Computed values

Ta(NtBu)(NEt2)3 adsorbed on fluorinated bixbyite Y2O3(111), with 3.1 bridging F per nm² (intact molecule, surface coverage 0.52 nm^-2) was studied in r2SCAN+rVV10 (remark: a bond of the surface opens), where its shortest adsorbate–surface N–Y distance equals 2.66 Å, its shortest adsorbate–surface Ta–F distance equals 2.25 Å, its largest adsorption-induced change in Ta-N bond length equals 0.121 Å, its largest adsorption-induced change in C-N bond length equals 0.026 Å and its largest adsorption-induced change in C-H bond length equals 0.014 Å.